[DFT-PBEsol] single copper adatom on Ta(110) whose surface layer is a quarter Si (remark: the same calculation in r2SCAN+rVV10 missed its lab check on metal adatoms; the added element's arrangement is assumed): adsorption energy from the free atom (negative if bound) = -4.071 eV
[DFT-PBEsol] single ruthenium adatom on Mo(110) whose surface layer is a quarter Bi (remark: the same calculation in r2SCAN+rVV10 missed its lab check on metal adatoms; the adatom is metastable, as it's lower once it enters or rearranges the surface; the adatom is partly embedded, or the surface buckles under it; the added element's arrangement is assumed): adsorption energy from the free atom (negative if bound) = -6.105 eV
[r2SCAN+rVV10] Ge/TiN(100) (single adatom, bare surface) (remark: not checked against measurements; the program warned about an electronic state): adsorption energy from the free atom (negative if bound) = -3.616 eV
[r2SCAN+rVV10] a single Ru adatom on one layer of pseudomorphic Au on Ru(0001) (remark: this method missed its lab check on metal adatoms; the added element's arrangement is assumed): adsorption energy from the free atom (negative if bound) = -2.820 eV
[r2SCAN+rVV10] O/GaN(10-10) (single adatom, bare surface) (remark: not checked against measurements): adsorption energy from the free atom (negative if bound) = -3.268 eV
[RPBE] individual Al atom on the (111) surface of Pd (remark: the same calculation in r2SCAN+rVV10 missed its lab check on metal adatoms; the slab's magnetism may be an artefact): adsorption energy from the free atom (negative if bound) = -4.233 eV
[DFT-PBEsol] single copper adatom on W(110) whose surface layer is a quarter Au (remark: the same calculation in r2SCAN+rVV10 missed its lab check on metal adatoms; the added element's arrangement is assumed): adsorption energy from the free atom (negative if bound) = -3.903 eV
[RPBE] single Cu self-adatom on Cu(111) under 1.5% biaxial compression (remark: the same calculation in r2SCAN+rVV10 missed its lab check on metal adatoms): adsorption energy from the free atom (negative if bound) = -2.290 eV
[HSE06+D3(BJ)//r2SCAN+rVV10] single Co adatom on 4H-SiC(0001), with one H on each top Si atom (remark: the same calculation in r2SCAN+rVV10 missed its lab check on metal adatoms): adsorption energy from the free atom (negative if bound) = -1.581 eV
[r2SCAN+rVV10] individual Hf atom on the (0001) surface of Co (remark: this method missed its lab check on metal adatoms): adsorption energy from the free atom (negative if bound) = -6.341 eV
[RPBE] a single N adatom on Ir(111) (remark: not checked against measurements): adsorption energy from the free atom (negative if bound) = -4.882 eV
[RPBE] a single Mo adatom on Rh(110) (remark: the same calculation in r2SCAN+rVV10 missed its lab check on metal adatoms; the adatom is metastable, as it's lower once it enters or rearranges the surface): adsorption energy from the free atom (negative if bound) = -5.003 eV